Calculated properties

crystal, space group, system, theory, remark, E_f [eV/atom]
Ba3ZrRu2O9, P63/mmc, -, SevenNet-l3i5 (machine-learned potential), -, -2.3
nine-layer rhombohedral BaRuO₃, -, -, SevenNet-0 (machine-learned potential), -, -1.8
monoclinic Mg₂GaGe, No. 11, -, AM05, doubtful: it includes the strain energy of another functional's geometry, -0.1
monoclinic SrGe₂I₅Br, No. 8, -, rev-vdW-DF2, -, -1.1
monoclinic ordered Hf₀.₈Zr₀.₂Se₂, No. 12, "two-dimensional structure, 1 layer", rev-vdW-DF2, -, -1.3
K2FeRuO6, R3m, -, rSCAN, doubtful: it includes the strain energy of another functional's geometry, -1.4
IrCo2Al4, R-3m, -, PET-OMat-S (machine-learned potential), -, -0.6
monoclinic V₂FeS₄, No. 6, -, SCAN+rVV10, doubtful: it includes the strain energy of another functional's geometry, -0.9
monoclinic ordered Mg₀.₅Cd₀.₂₅Hg₀.₂₅Se, No. 8, -, r2SCAN, -, -1.0
orthorhombic ordered Zr₀.₅Ti₀.₅Si₂, No. 51, -, MS0, doubtful: it includes the strain energy of another functional's geometry, -0.4
hexagonal Zr₃Ti₃GaSb₂, No. 189, -, rSCAN, doubtful: the cell isn't fully relaxed, -0.7
Zr3Ti2Pt, Cmmm, -, MS-B86bl, doubtful: it includes the strain energy of another functional's geometry, -0.3
orthorhombic NbMoSe₃Te, No. 31, "two-dimensional structure, 1 layer", rVV10, -, -0.5
orthorhombic Al₂SSe₂, No. 44, -, PBEsol, -, -0.9
triclinic Y₄Zr₃O₁₂, No. 2, -, r2SCAN+rVV10, doubtful: it includes the strain energy of another functional's geometry, -4.0
rhombohedral LaPdRh₃Hg, No. 160, -, BEEF-vdW, -, -0.3
orthorhombic V₅Mn₆Ge, No. 65, -, PET-OMat-S (machine-learned potential), -, -0.3
hexagonal Sc₄SnBiN₂, No. 187, -, PBEsol, -, -1.4
trigonal Ag₄Cu₅, No. 156, -, LDA, -, 0.1
tetragonal MnFe₂Ni, No. 139, -, HSE06, doubtful: it includes the strain energy of another functional's geometry, 0.3
orthorhombic BeHg₃S₄, No. 38, -, PBEsol, -, -0.3
orthorhombic Sr₂Ag, No. 62, -, rev-vdW-DF2, doubtful: it includes the strain energy of another functional's geometry, -0.2
CdHgZn2Te4, I-4, -, HSE06, -, -0.5
tetragonal IrSn₄, No. 125, -, PET-OMAD-S (machine-learned potential), -, -0.2
Ta3Ag, Pm-3n, -, r2SCAN+SOC, doubtful: it includes the strain energy of another functional's geometry, 0.3
monoclinic In₂Sb₄Te₉, No. 8, -, rev-vdW-DF2, -, -0.2
Sc2Mn2PbSi, Imma, -, PBEsol, -, -0.3
monoclinic PdV₂S₂Se₄, No. 12, "two-dimensional structure, 1 layer", LDA, doubtful: it includes the strain energy of another functional's geometry, -0.6
triclinic ordered Hf₀.₅Ti₀.₅Te₀.₇₅S₀.₇₅Se₀.₅, No. 1, -, LDA, doubtful: it includes the strain energy of another functional's geometry, -1.2
trigonal IrNi₂Sb₆, No. 162, -, HSE06, doubtful: it includes the strain energy of another functional's geometry, -0.3
TiVO4, P212121, -, BEEF-vdW, doubtful: it includes the strain energy of another functional's geometry, -2.7
orthorhombic W₄Mn₅Cr₃Ge₂Si₂, No. 42, -, PBEsol, -, -0.1